DFT results

| Compound | Symmetry | System | Method | Remark | Result |
|---|---|---|---|---|---|
| S | C2221 | +1.5% (001) biaxial strain | GLLB-SC | - | calculated minimum direct energy gap 3.240 eV |
| VSe | P63/mmc | -1.6% biaxial strain in the (0001) plane | r2SCAN meta-GGA | not the ground state | net spin moment 1.50 μ_B/atom |